Simulation summary

Task: estimate the r²SCAN result for the O interstitial near the SiO2/4H-SiC(1-100) interface (0.0 Å into the 4H-SiC from interface 2, bonded to 2 Si at charge +1, bonded to 2 Si at charge -2) (remark: one site in one model; shallow levels aren't counted; the defect moves or rebonds away from this site).
Answer: stable charge with the Fermi level at the VBM of 4H-SiC 0.00 e and stable charge with the Fermi level at the CBM of 4H-SiC -2 e